DFT results

| compound | symmetry | system | functional | remark | result |
|---|---|---|---|---|---|
| SnZnPAs | R3m | - | SCAN | - | density of states within about 0.2 eV of the Fermi level 0.081 states/eV per atom |
| MoAs | I41md | - | DFT (PBEsol) | - | density of states within about 0.2 eV of the Fermi level 0.707 states/eV per atom; mean Fermi velocity 3.408 10⁵ m/s |
| ReHfS$_{3}$Se | P3m1 | on the lattice of MoReS3Se | PBE+D3(BJ) | - | density of states within about 0.2 eV of the Fermi level 0.837 states/eV per atom |
| AgCoO2 | P4/mmm | at 16 GPa | DFT-LDA | not the ground state | density of states within about 0.2 eV of the Fermi level 1.210 states/eV per atom; mean Fermi velocity 2.014 10⁵ m/s; spin polarisation near the Fermi level -76.50 %; largest spin moment on one atom 2.614 μB |